First-principles data

elementary step IrF6* → IrF5* + F* on CO-covered Ir(111) with 5.8 preadsorbed CO per nm², 1.03 nm² cell by rev-vdW-DF2 (remark: this method missed its lab check on clean surfaces' barriers; it binds differently on the clean surface) -> energy of the transition state less that on the clean surface, both relative to the gas 0.00 eV
reaction Ni(CH2CHCH2)(Cp)* → Ni(CH2CHCH)(Cp)* + H* on Ni/Si-terminated NiSi(111) precovered with 2.6 N(CH3)2 per nm², 1.16 nm² cell by optB88-vdW//rev-vdW-DF2 (remark: the same calculation in rev-vdW-DF2 missed its lab check on clean surfaces' barriers; the layer rearranges into a higher form than its reference, and a lower one may exist; the barrier may be too low, as DFT didn't follow the whole path; it binds differently on the clean surface) -> energy of the transition state less that on the clean surface, both relative to the gas 0.45 eV
the reaction MoF5* → MoF4* + F* on Si-terminated Mo3Si(110) precovered with 17.7 Mo per nm², 1.35 nm² cell by r2SCAN+rVV10//rev-vdW-DF2 (remark: the same calculation in rev-vdW-DF2 missed its lab check on clean surfaces' barriers; the clean surface's value is doubtful; further bonds break past the saddle) -> energy of the transition state less that on the clean surface, both relative to the gas -3.52 eV
the reaction H2* → 2 H* on Si-terminated CoSi2(111) precovered with 9.9 Cl per nm², 1.12 nm² cell by RPBE//rev-vdW-DF2 (remark: the layer has a lower arrangement that the search missed; the barrier may be too high, as the path starts above the reactants' lowest state; the surface itself rearranges; counts from the reactant's rearranged layer; the top may be too high, as its layer is in a higher form than the reactant's; may include a further rebuilding of the surface; DFT didn't follow the whole path; the clean surface's value is doubtful) -> energy of the transition state less that on the clean surface, both relative to the gas 1.40 eV